Simulation summary

With DFT-r2SCAN, we obtain for an O atom (neighbours Ga at 1.90 Å (which has 4 O), Ga at 1.94 Å (4 O), Zn at 2.00 Å (4 O); 1.95 Å from the defect) at an O vacancy (charge +2; the missing O was bonded to 2 Ga and 1 Zn; nearest metals Zn at 1.8 Å, Ga at 2.1 Å, Ga at 2.6 Å, Zn at 3.0 Å and Ga at 3.3 Å) in amorphous Ga-Zn oxide (Ga:Zn = 2:1) (remark: not checked against measurements; a learned potential made the glass; without the cell's charged background, about 0.2 eV higher per unit of positive charge; with the core hole its sign may differ) an initial-state chemical shift of the O 1s binding energy from its mean in the defect-free film of 1.04 eV and an initial-state O 1s core-level shift (CLS) from the same atom's binding energy in the pristine structure of 0.86 eV.
With DFT-r2SCAN, we obtain for an O atom (bonded to 3 In; 3.09 Å from the defect) at an O vacancy (charge +2; the missing O was bonded to 1 In and 2 Ga; nearest metals In at 1.9 Å, Ga at 2.5 Å, Ga at 2.6 Å, Ga at 3.0 Å and Ga at 3.3 Å) in amorphous In-Ga-Zn oxide (In:Ga:Zn = 2:3:1) (remark: not checked against measurements; a learned potential made the glass; without the cell's charged background, about 0.2 eV higher per unit of positive charge; with the core hole its sign may differ) an initial-state chemical shift of the O 1s binding energy from its mean in the defect-free film of 0.24 eV and an initial-state O 1s core-level shift (CLS) from the same atom's binding energy in the pristine structure of 0.15 eV.
Calculations on an O atom (neighbours Ga at 1.81 Å (which has 4 O), Ga at 1.96 Å (5 O), Ga at 2.00 Å (5 O)) in a-GaZnO (Ga:Zn = 5:1) (quenched sample no. 6, free of defects) with DFT-r2SCAN (remark: not checked against measurements; a learned potential made the glass) yield an initial-state chemical shift of the O 1s binding energy from its mean in the defect-free film of 0.01 eV.
With DFT-r2SCAN, we obtain for an O atom (bonded to 4 Ga; to 3 Ga without the defect; 3.64 Å from the defect) at an O vacancy holding one H (charge -1; as H on metal; the missing O was bonded to 3 Ga; nearest metals Ga at 1.9 Å, Ga at 2.1 Å, Ga at 2.2 Å, Ga at 3.2 Å and Ga at 3.3 Å) in amorphous In-Ga oxide (In:Ga = 1:5) (remark: not checked against measurements; a learned potential made the glass; metals trap two of the electrons, and in HSE06 such forms are almost never as stable as charge +1; without the cell's charged background, about 0.2 eV higher per unit of positive charge; with the core hole its sign may differ) an initial-state chemical shift of the O 1s binding energy from its mean in the defect-free film of -0.09 eV and an initial-state O 1s core-level shift (CLS) from the same atom's binding energy in the pristine structure of 0.12 eV.
With DFT-r2SCAN, we obtain for an O atom (bonded to 4 Zn; 3.55 Å from the defect) at an O vacancy with one H 2.7 Å away (charge -1; as H on metal; the missing O was bonded to 4 Zn; the metals nearest to the vacant site are Zn at 1.6 Å, Zn at 1.7 Å, Zn at 1.7 Å, Zn at 2.8 Å and Zn at 3.1 Å) in a-InZnO (In:Zn = 1:5) (remark: not checked against measurements; a learned potential made the glass; metals trap two of the electrons, and in HSE06 such forms are almost never as stable as charge +1; without the cell's charged background, about 0.2 eV higher per unit of positive charge; with the core hole its sign may differ) an initial-state chemical shift of the O 1s binding energy from its mean in the defect-free film of 0.11 eV and an initial-state O 1s core-level shift (CLS) from the same atom's binding energy in the pristine structure of -0.02 eV.
Calculations on an O atom (neighbours Ga at 1.83 Å (which has 4 O), Zn at 1.96 Å (3 O), In at 2.09 Å (5 O); 2.73 Å from the defect) at interstitial H (charge -1; as H on metal; nearest metals Zn at 1.6 Å, In at 1.9 Å, In at 3.0 Å, In at 3.4 Å and In at 3.5 Å) in amorphous InGaZnO_x (In/Ga/Zn molar ratio 3/1/1) with DFT-r2SCAN (remark: not checked against measurements; a learned potential made the glass; usually not the lowest form at this charge; without the cell's charged background, about 0.2 eV higher per unit of positive charge; with the core hole its sign may differ) yield an initial-state chemical shift of the O 1s binding energy from its mean in the defect-free film of -0.44 eV and an initial-state O 1s core-level shift (CLS) from the same atom's binding energy in the pristine structure of -0.64 eV.
With DFT-r2SCAN, we obtain for an O atom (bonded to 3 Ga; 2.01 Å from the defect) at interstitial H (charge +1; as a hydroxyl; nearest metals Ga at 2.3 Å, Ga at 2.6 Å, In at 2.7 Å, Zn at 3.0 Å and Ga at 3.2 Å) in amorphous InGaZnO_x (In/Ga/Zn molar ratio 1/4/1) (remark: not checked against measurements; a learned potential made the glass; without the cell's charged background, about 0.2 eV higher per unit of positive charge; with the core hole its sign may differ) an initial-state chemical shift of the O 1s binding energy from its mean in the defect-free film of 1.05 eV and an initial-state O 1s core-level shift (CLS) from the same atom's binding energy in the pristine structure of 0.37 eV.
Calculations on an O atom (bonded to 2 Ga and 1 Zn; 3.03 Å from the defect) at interstitial H (charge -1; as H on metal; nearest metals Zn at 1.8 Å, In at 1.9 Å, Ga at 2.6 Å, Ga at 3.0 Å and In at 3.0 Å) in amorphous InGaZnO_x (In/Ga/Zn molar ratio 3/2/1) with DFT-r2SCAN (remark: not checked against measurements; a learned potential made the glass; usually not the lowest form at this charge; without the cell's charged background, about 0.2 eV higher per unit of positive charge; with the core hole its sign may differ) yield an initial-state chemical shift of the O 1s binding energy from its mean in the defect-free film of 0.15 eV and an initial-state O 1s core-level shift (CLS) from the same atom's binding energy in the pristine structure of 0.02 eV.
Calculations on an O atom (bonded to 3 In and 1 Zn; 2.71 Å from the defect) at an O vacancy holding one H (charge -1; as H on metal; the missing O was bonded to 3 In and 1 Zn; nearest metals In at 2.0 Å, In at 2.1 Å, Zn at 2.4 Å, Zn at 3.2 Å and Zn at 3.2 Å) in amorphous InGaZnO_x (In/Ga/Zn molar ratio 2/1/3) with DFT-r2SCAN (remark: not checked against measurements; a learned potential made the glass; it may ionize in a larger cell; metals trap two of the electrons, and in HSE06 such forms are almost never as stable as charge +1; includes a lasting rearrangement of the glass; without the cell's charged background, about 0.2 eV higher per unit of positive charge; with the core hole its sign may differ) yield an initial-state chemical shift of the O 1s binding energy from its mean in the defect-free film of -0.30 eV and an initial-state O 1s core-level shift (CLS) from the same atom's binding energy in the pristine structure of -0.31 eV.
With DFT-r2SCAN, we obtain for an O atom (bonded to 4 In; 3.79 Å from the defect) at interstitial H (charge -1; as H on metal; nearest metals In at 2.1 Å, In at 2.2 Å, In at 2.4 Å, In at 2.5 Å and In at 3.2 Å) in non-crystalline In2O3 (remark: not checked against measurements; a learned potential made the glass; usually not the lowest form at this charge; includes a lasting rearrangement of the glass; without the cell's charged background, about 0.2 eV higher per unit of positive charge; with the core hole its sign may differ) an initial-state chemical shift of the O 1s binding energy from its mean in the defect-free film of -0.24 eV and an initial-state O 1s core-level shift (CLS) from the same atom's binding energy in the pristine structure of 0.01 eV.
With DFT-r2SCAN, we obtain for an O atom (bonded to 1 In and 3 Zn; 3.08 Å from the defect) at an O vacancy (charge +2; the missing O was bonded to 4 Zn; nearest metals Zn at 2.0 Å, Zn at 2.4 Å, Zn at 2.8 Å, Zn at 2.8 Å and Zn at 3.1 Å) in a-InZnO (In:Zn = 1:2) (remark: not checked against measurements; a learned potential made the glass; includes a lasting rearrangement of the glass; without the cell's charged background, about 0.2 eV higher per unit of positive charge; with the core hole its sign may differ) an initial-state chemical shift of the O 1s binding energy from its mean in the defect-free film of 0.86 eV and an initial-state O 1s core-level shift (CLS) from the same atom's binding energy in the pristine structure of 0.59 eV.
With DFT-r2SCAN, we obtain for an O atom (bonded to 1 In and 3 Zn; 2.77 Å from the defect) at interstitial H (charge -1; as a hydroxyl; nearest metals Zn at 2.3 Å, Zn at 2.4 Å, Zn at 2.4 Å, In at 2.7 Å and Zn at 2.8 Å) in a-InZnO (In:Zn = 1:3) (remark: not checked against measurements; a learned potential made the glass; it may ionize in a larger cell; metals trap two of the electrons, and in HSE06 such forms are almost never as stable as charge +1; includes a lasting rearrangement of the glass; without the cell's charged background, about 0.2 eV higher per unit of positive charge; with the core hole its sign may differ) an initial-state chemical shift of the O 1s binding energy from its mean in the defect-free film of -0.01 eV and an initial-state O 1s core-level shift (CLS) from the same atom's binding energy in the pristine structure of -0.05 eV.
Calculations on an O atom (bonded to 2 In and 1 Ga; 3.79 Å from the defect) at an O vacancy holding one H (charge -1; as H on metal; the missing O was bonded to 2 In and 2 Ga; nearest metals In at 1.8 Å, Ga at 2.0 Å, In at 2.1 Å, Ga at 2.5 Å and Ga at 3.7 Å) in a-InGaO (In:Ga = 1:2) with DFT-r2SCAN (remark: not checked against measurements; a learned potential made the glass; metals trap two of the electrons, and in HSE06 such forms are almost never as stable as charge +1; without the cell's charged background, about 0.2 eV higher per unit of positive charge; with the core hole its sign may differ) yield an initial-state chemical shift of the O 1s binding energy from its mean in the defect-free film of -0.52 eV and an initial-state O 1s core-level shift (CLS) from the same atom's binding energy in the pristine structure of -0.19 eV.
With DFT-r2SCAN, we obtain for an O atom (bonded to 1 In, 2 Ga and 1 Zn; 2.73 Å from the defect) at an O vacancy (charge +2; the missing O was bonded to 1 Ga and 2 Zn; nearest metals Zn at 2.3 Å, Zn at 2.4 Å, Ga at 2.5 Å, Zn at 2.9 Å and Ga at 3.0 Å) in amorphous InGaZnO_x (In/Ga/Zn molar ratio 1/3/6) (remark: not checked against measurements; a learned potential made the glass; without the cell's charged background, about 0.2 eV higher per unit of positive charge; with the core hole its sign may differ) an initial-state chemical shift of the O 1s binding energy from its mean in the defect-free film of 0.49 eV and an initial-state O 1s core-level shift (CLS) from the same atom's binding energy in the pristine structure of 0.19 eV.
With DFT-r2SCAN, we obtain for an O atom (bonded to 4 In; 3.94 Å from the defect) at an O vacancy holding two H (charge +2; as one H on metal and a hydroxyl; the missing O was bonded to 3 In and 1 Ga; nearest metals Ga at 2.0 Å, In at 2.1 Å, In at 2.2 Å, In at 2.4 Å and In at 3.6 Å) in a-InGaO (In:Ga = 3:1) (remark: not checked against measurements; a learned potential made the glass; without the cell's charged background, about 0.2 eV higher per unit of positive charge; with the core hole its sign may differ) an initial-state chemical shift of the O 1s binding energy from its mean in the defect-free film of 0.02 eV and an initial-state O 1s core-level shift (CLS) from the same atom's binding energy in the pristine structure of 0.20 eV.
With DFT-r2SCAN, we obtain for an O atom (bonded to 2 In, 1 Ga and 1 Zn; 2.60 Å from the defect) at an O vacancy holding one H (charge +1; as H on metal; the missing O was bonded to 1 In and 2 Ga; nearest metals Ga at 1.7 Å, Ga at 2.2 Å, In at 2.3 Å, In at 3.0 Å and Zn at 3.4 Å) in amorphous InGaZnO_x (In/Ga/Zn molar ratio 2/1/1) (remark: not checked against measurements; a learned potential made the glass; without the cell's charged background, about 0.2 eV higher per unit of positive charge; with the core hole its sign may differ) an initial-state chemical shift of the O 1s binding energy from its mean in the defect-free film of -0.20 eV and an initial-state O 1s core-level shift (CLS) from the same atom's binding energy in the pristine structure of -0.03 eV.